{"formula": "O vacancy near the amorphous SiO2/β-Ga2O3(-201) interface", "case": "interface 1, depth 5.7 Å into a-SiO2, 2 silicon neighbors", "xc": "HSE06", "remark": "one site in one model; not converged with the cell's size; this method missed its lab check", "ε(+2/0) above the β-Ga2O3 valence band maximum [eV]": 1.82, "transition level below conduction band of β-Ga2O3 (+2/0) [eV]": 2.37, "ε(+2/0) − E_VBM, a-SiO2 [eV]": 2.51, "trap level (+2/0) below E_C of a-SiO2 [eV]": 4.96}